Calculated properties

trigonal ScTiN2 (scandium titanium nitride) in No. 164 by r²SCAN => near-Fermi-level density of states (DOS, window half-width ≈ 0.4 eV) 0.252 states/eV per atom